{"compound": "a single Y adatom on Au(111)", "method": "r²SCAN+rVV10", "remark": "this method missed its lab check on metal adatoms", "adsorption energy from the free atom (negative if bound) [eV]": -4.941}
{"compound": "lone Ni ad-atom on Pt(100)", "method": "GGA-PBEsol", "remark": "the same calculation in r2SCAN+rVV10 missed its lab check on metal adatoms", "adsorption energy from the free atom (negative if bound) [eV]": -5.201}
{"compound": "a single Nb adatom on Ni(111)", "method": "RPBE", "remark": "the same calculation in r2SCAN+rVV10 missed its lab check on metal adatoms", "adsorption energy from the free atom (negative if bound) [eV]": -5.069}
{"compound": "single Ni adatom on 1.5% biaxially tensile-strained Rh(111)", "method": "GGA-PBEsol", "remark": "the same calculation in r2SCAN+rVV10 missed its lab check on metal adatoms", "adsorption energy from the free atom (negative if bound) [eV]": -4.323}
{"compound": "single Co adatom on Ru-substituted Mo(110) (Ru in 1/4 of the top layer)", "method": "GGA-PBEsol", "remark": "the same calculation in r2SCAN+rVV10 missed its lab check on metal adatoms; functionals disagree on its spin; the added element's arrangement is assumed", "adsorption energy from the free atom (negative if bound) [eV]": -5.201}
{"compound": "isolated Pt atom adsorbed on the basal plane of single-layer 1T-HfS2", "method": "GGA-PBEsol", "remark": "the same calculation in r2SCAN+rVV10 missed its lab check on metal adatoms", "adsorption energy from the free atom (negative if bound) [eV]": -5.355}
{"compound": "a single Y adatom on Ta(110)", "method": "r²SCAN+rVV10", "remark": "this method missed its lab check on metal adatoms", "adsorption energy from the free atom (negative if bound) [eV]": -5.081}
{"compound": "isolated Bi atom adsorbed on diamond(111) capped by a full monolayer of H, one per top C atom", "method": "GGA-PBEsol", "remark": "the same calculation in r2SCAN+rVV10 missed its lab check on metal adatoms", "adsorption energy from the free atom (negative if bound) [eV]": -0.097}